DFT results

| formula | symmetry | functional | heat of formation [eV per atom] |
|---|---|---|---|
| Cd$_3$Hg$_2$STe$_4$ | R3m | vdW-DF-C09 | -0.26 |
| AlBNSb | P3m1 | GGA-PBEsol | -0.08 |
| Cu-In-Sn compound CuInSn | F$\bar{4}$3m | r2SCAN meta-GGA | -0.01 |
| Sr$_2$CuSeO$_6$ | I4/m | r2SCAN meta-GGA | -1.84 |